Calculated properties

| Compound | Case | Theory | Remark | C_Q(¹⁷O) [MHz] | Asymmetry parameter of the nuclear quadrupole interaction |
|---|---|---|---|---|---|
| melt-quenched amorphous InGaZnO4 (quench rate 270 K/ps) | O atom (bonded to 1 In, 1 Ga and 2 Zn; 3.55 Å from the defect) at an O vacancy holding one H (charge +1; as H on metal; the missing O was bonded to 1 In, 1 Ga and 2 Zn; nearest metals Ga at 1.9 Å, Zn at 2.4 Å, Zn at 2.5 Å, In at 2.8 Å and Ga at 3.3 Å) | r²SCAN | such values missed their lab check; a learned potential made the glass | -1.69 | 0.23 |